First-principles data

Ba3SrTa2O9 [P63/m], Cl substituting for O (5-fold site), 1 in 18
functional: HSE06
calculated widest gap in the density of states around EF: 3.872 eV
calculated ε(lowest unoccupied) − ε(highest occupied): 1.302 eV
net spin magnetization integrated over the cell: 1 μB
maximum local spin moment: 0.183 μB

In₂S₃ [Pbam]
functional: r²SCAN+D3(BJ)-ATM
me*: 0.20 m_0

Ca₂Rh₄Sn₃Sb [C222]
functional: r2SCAN
DOS within ~0.4 eV of EF: 0.479 states/eV per atom

Y2CoIr2Rh [C2/m]
functional: SOGGA11
ΔEf: -0.72 eV per atom

Zr₃Ag₅ [P4/mmm]
functional: r2SCAN
ΔEf: -0.03 eV per atom

WTi₂Si₂C₅ [R3m]
functional: r2SCAN
a: 3.178 Å
cell length c: 40.97 Å

AuCuF₆ [P2₁/c], (010) surface, slab thickness = 11.0 Å
functional: PBEsol
work function φ: 8.52 eV

MnNi3 [I4/mmm], (100) surface, 5.3 Å film
functional: PBEsol
work function φ: 4.81 eV

Rb₂SrSn₂Se₄ [C2/m], (100) surface, slab thickness = 7.9 Å
functional: r2SCAN
surface energy per unit area: 0.17 J/m2

MgV₂O₄ [I4₁/amd], tantalum incorporated on the vanadium sublattice (Ta_V), sublattice concentration 1/8
functional: PBEsol
remark: doubtful
substitutional energy: -0.23 eV

Sr2Au2Al [Fdd2], neutral Al-on-Au antisite, 30-atom cell
functional: r2SCAN
DOS within ~0.4 eV of EF: 0.539 states/eV per atom

Ra2TeF2 [I4/mmm], (100) surface, 8.9 Å film
functional: HSE06
surface energy per unit area: 0.64 J/m2